First-principles data

When Nd on Cu's site in BaCu2GeS4 (P3121) is calculated with r2SCAN with HSE06 band edges (remark: further charges may be stable), the zero phonon line (electron capture at charge +1) is 1.22 eV, the relaxation energy (electron capture at charge +1) is 0.47 eV, the mean phonon energy (electron capture at charge +1) is 24 meV, the lower bound on the Huang Rhys factor (electron capture at charge +1) is 19.3, the classical barrier to nonradiative capture (electron capture at charge +1) is 0.30 eV and the emission peak if radiative (electron capture at charge +1) is 0.75 eV.

When a cadmium interstitial (Cd<sub>i</sub>) in ordered Cd<sub>0.5</sub>Zn<sub>0.5</sub>Se (I-42d, tetragonal) is calculated with r2SCAN+rVV10 with HSE06 band edges (remark: further charges may be stable), the zero phonon line (hole capture at charge +1) is 1.69 eV, the relaxation energy (hole capture at charge +1) is 0.37 eV, the emission peak if radiative (hole capture at charge +1) is 1.33 eV and the emission width at 300 K (hole capture at charge +1) is 0.33 eV.

When an iron dopant on a silicon site (Fe<sub>Si</sub>) in sinoite (disilicon dinitride oxide) is calculated with HSE06 hybrid DFT, the zero phonon line (hole capture at charge -2) is 4.63 eV, the relaxation energy (hole capture at charge -2) is 0.80 eV, the mean phonon energy (hole capture at charge -2) is 106 meV, the lower bound on the Huang Rhys factor (hole capture at charge -2) is 7.5, the classical barrier to nonradiative capture (hole capture at charge -2) is 4.57 eV and the emission peak if radiative (hole capture at charge -2) is 3.83 eV.

When a fluorine dopant on a selenium site (F<sub>Se</sub>) in arsenic selenide (P-1, triclinic) (2i position, fractional coordinates 0.32, 0.78, 0.89) is calculated with r2SCAN+rVV10 with HSE06 band edges, the zero phonon line (hole capture at charge 0) is 1.01 eV, the relaxation energy (hole capture at charge 0) is 0.44 eV, the mean phonon energy (hole capture at charge 0) is 12 meV, the lower bound on the Huang Rhys factor (hole capture at charge 0) is 36.3, the classical barrier to nonradiative capture (hole capture at charge 0) is 0.19 eV and the emission peak if radiative (hole capture at charge 0) is 0.57 eV.

When a lithium dopant on a zinc site (Li<sub>Zn</sub>) in ZnSn<sub>2</sub>O<sub>5</sub> (Cmcm, orthorhombic) is calculated with r2SCAN with HSE06 band edges, the zero phonon line (electron capture at charge 0) is 1.86 eV, the relaxation energy (electron capture at charge 0) is 0.84 eV, the mean phonon energy (electron capture at charge 0) is 54 meV, the lower bound on the Huang Rhys factor (electron capture at charge 0) is 15.6, the classical barrier to nonradiative capture (electron capture at charge 0) is 0.31 eV and the emission peak if radiative (electron capture at charge 0) is 1.02 eV.

We ran r2SCAN+rVV10 with HSE06 band edges on an antimony dopant on a tin site (Sb<sub>Sn</sub>) in tin(IV) iodate (P-1, triclinic) and found that its zero phonon line (hole capture at charge -1) is 2.82 eV, its relaxation energy (hole capture at charge -1) is 0.96 eV, its mean phonon energy (hole capture at charge -1) is 63 meV, its lower bound on the Huang Rhys factor (hole capture at charge -1) is 15.1, its classical barrier to nonradiative capture (hole capture at charge -1) is 0.89 eV and its emission peak if radiative (hole capture at charge -1) is 1.86 eV.

We ran r2SCAN+rVV10 with HSE06 band edges on Ni on As's site in InAsSe3 (C2/m) (remark: further charges may be stable) and found that its zero phonon line (electron capture at charge 0) is 0.66 eV, its relaxation energy (electron capture at charge 0) is 0.34 eV, its mean phonon energy (electron capture at charge 0) is 18 meV, its lower bound on the Huang Rhys factor (electron capture at charge 0) is 19.0 and its classical barrier to nonradiative capture (electron capture at charge 0) is 0.07 eV.

When a beryllium dopant on a boron site (Be<sub>B</sub>) in magnesium pyroborate (P-1, triclinic) (2i position, fractional coordinates 0.16, 0.12, 0.83) is calculated with r2SCAN with HSE06 band edges (remark: further charges may be stable), the zero phonon line (electron capture at charge 0) is 4.94 eV, the relaxation energy (electron capture at charge 0) is 1.47 eV, the mean phonon energy (electron capture at charge 0) is 84 meV, the lower bound on the Huang Rhys factor (electron capture at charge 0) is 17.5, the classical barrier to nonradiative capture (electron capture at charge 0) is 2.04 eV and the emission peak if radiative (electron capture at charge 0) is 3.47 eV.